Simulation summary

crystal & symmetry & system & method & remark & result \\
\hline
polar orthorhombic ZrO$_{2}$ (space group 29) with a cation-site Ce fraction of 12.5% & - & (111) layer, -2% biaxial strain, one quasi-random Zr$_{28}$Ce$_{4}$O$_{64}$ structure, lowest polarization-inversion path found with no constraint on the path, 32 formula units & LDA & not checked against measurements & ΔE$_{sw}$ (switching barrier) 2.4 meV per formula unit \\
baddeleyite-type HfO$_{2}$ & - & pair made of a La substitutional on Hf and a La substitutional on Hf, charge -1, spin 1/2, about C1 symmetry, nucleus: Hf with 7 O at 2.05 to 2.24 Å, 2.15 Å from the atom with the most spin & HSE06 & this charge is never the stable one; the isotropic part lacks core polarization & smallest-magnitude principal value of the ¹⁷⁷Hf hyperfine tensor -17.5 MHz; principal component of A(¹⁷⁷Hf) with the second-largest magnitude -17.9 MHz; ¹⁷⁷Hf principal hyperfine coupling constant (largest in magnitude) -19.7 MHz \\
lone Co adatom on two epitaxial Ti monolayers strained to the in-plane lattice of the underlying Ta(110) & - & - & RPBE & not checked against measurements; functionals disagree on its spin; the added element's arrangement is assumed & lowest-barrier direction's hop activation energy 0.269 eV; surface exchange barrier 0.782 eV \\
non-crystalline Ga-Zn oxide of metal composition Ga:Zn = 1:2 & - & 10 non-hydroxyl O atoms (those within 4 Å of the defect) at interstitial H (charge -1; as a hydroxyl; nearest metals Ga at 2.4 Å, Zn at 2.5 Å, Zn at 2.5 Å, Zn at 2.7 Å and Zn at 2.7 Å) & r2SCAN & not checked against measurements; a learned potential made the glass; metals trap two of the electrons, and in HSE06 such forms are almost never as stable as charge +1; includes a lasting rearrangement of the glass; without the cell's charged background, about 0.2 eV higher per unit of positive charge & mean O 1s binding energy shift in the initial-state approximation, relative to the same atoms without the defect 0.11 eV \\
entrance-channel complex of the gas-phase TiH$_{2}$Br$_{2}$ + BH$_{3}$ → TiH$_{3}$Br + BH$_{2}$Br exchange reaction & - & multiplicity = 1 & r²SCAN-D4//ωB97X-D3(BJ) & not checked against measurements & enthalpy at 298 K with respect to the infinitely separated reactants -242.1 kJ mol⁻¹ \\
wurtzite AlN & P63mc & C on N's site next to Ca on Al's site, charge -1, spin 1/2, about C3v symmetry, nucleus: Al with 4 N at 1.87 to 1.89 Å, 4.16 Å from the atom with the most spin, mean of 6 alike & PBEsol on HSE06 geometries & - & Voronoi atomic spin population ρ 0.003 electrons \\
wurtzite GaN & P6$_{3}$mc, #186 & pair made of a N self-interstitial and a B substitutional on Ga, charge +1, Cs symmetry, local vibrational mode: the 4th highest of 8 & r2SCAN & may lie within the host's longitudinal optical band & proportion of the vibrational mode's kinetic energy localised on the boron of the defect 0.36; mode kinetic energy fraction on N at 1.60 Å from the defect's B 0.15; mode kinetic energy fraction on N at 1.61 Å from the defect's B 0.14; proportion of the vibrational mode's kinetic energy localised on the nitrogen of the defect 0.04; mode kinetic energy fraction on N at 1.65 Å from the defect's B 0.02; angle of the mode eigenvector to the crystallographic c axis at the defect's boron atom 11 ° \\
a shorted capacitor of polar (Pca21) Hf0.5Zr0.5O2 (111) between Ir(111) electrodes & - & 6 cation planes thick, ordered alloy, fcc Ir strained to fit the film, abrupt single-domain model, polarization counted from cubic fluorite, with 1/2 O removed and 1/2 N added for each outermost cation at its top interface, polarized away from the top interface & RPBE on r²SCAN+rVV10 geometries & not checked against measurements & normal component of the electric field within the film (negative if directed against the polarisation) 1.9 MV/cm \\